Calculated properties

compound & space group & method & net spin moment [μ_B/atom] \\
\hline
Ir$_{4}$FeCa$_{2}$Si$_{3}$ & P-4m2 & DFT-r2SCAN & 0.00 \\